Task: estimate the r2SCAN result for strontium titanium oxide (SrTiO₃) (Pm-3m, #221) (cubic perovskite structure, in shear on (001) along [100], other stresses relaxed) (remark: in r2SCAN the structure is unstable, or nearly so, even before it's strained; on a k-mesh that may miss the band edges).
Answer: calculated band gap at 0% shear strain 2.25 eV, calculated band gap at 1.4% shear strain 2.22 eV, calculated band gap at 3.5% shear strain 2.16 eV, calculated band gap at 7% shear strain 2.04 eV, calculated band gap at 10.5% shear strain 1.86 eV and calculated band gap at 14% shear strain 1.65 eV